Simulation summary

Nb2V5Cu3 [Pmma]; DFT-r2SCAN; net moment 0.0 μB/atom
orthorhombic ordered CdTe0.2Se0.8 [Imm2]; r²SCAN+rVV10; net moment 0.0 μB/atom
orthorhombic ordered Ga0.2Al0.8N [Cmc21]; DFT-r2SCAN; net moment 0.0 μB/atom
hexagonal MnKP [P63/mmc]; DFT-r2SCAN; net moment 0.0 μB/atom
hexagonal GaScTe2Se [P63/mmc]; r²SCAN+rVV10; net moment 0.0 μB/atom
rhombohedral GaGeBi2 [R-3m]; r²SCAN+rVV10; net moment 0.0 μB/atom
tetragonal GaCoBaN2 [I4/mmm]; DFT-r2SCAN; net moment 0.0 μB/atom
Zr3Si [I-4]; DFT-r2SCAN; net moment 0.0 μB/atom
tetragonal Fe10CoMg4O20 [I41/a]; r²SCAN+U; net moment 1.3 μB/atom
orthorhombic Pd2IrMn2Y [Pmmm]; DFT-r2SCAN; net moment 0.0 μB/atom
monoclinic Ni2CoMn2 [C2/m]; DFT-r2SCAN; net moment 0.0 μB/atom
Sr2LaO3 [Pnma]; DFT-r2SCAN; net moment 0.0 μB/atom
monoclinic TiAlSe3 [P21/m]; r²SCAN+rVV10 (remark: the magnetic order is undecided); net moment 0.1 μB/atom
Sr2HfS4 [P21/c]; r²SCAN+rVV10; net moment 0.0 μB/atom
monoclinic Nb2S5 [C2/m]; r²SCAN+rVV10; net moment 0.0 μB/atom
monoclinic Hf2MgLuO5N [P21]; r²SCANh; net moment 0.0 μB/atom
orthorhombic FeK4Te3 [Pnma]; DFT-r2SCAN; net moment 0.0 μB/atom
rhombohedral Sc2NiSbO6 [R3]; r²SCAN+U+rVV10 (remark: the magnetic order is undecided); net moment 0.1 μB/atom
orthorhombic ZrK2Rb2Po4 [Pnma]; DFT-r2SCAN; net moment 0.0 μB/atom
hexagonal VFe3S4 [P63mc]; r²SCAN+rVV10; net moment 0.0 μB/atom
orthorhombic ZnBa2P2 [Ibam]; DFT-r2SCAN; net moment 0.0 μB/atom
triclinic HfMg4N4 [P-1]; DFT-r2SCAN; net moment 0.0 μB/atom
monoclinic Ag2Ti3Ge3 [C2/m]; DFT-r2SCAN; net moment 0.0 μB/atom
hexagonal MgScCBr [P63mc]; DFT-r2SCAN; net moment 0.0 μB/atom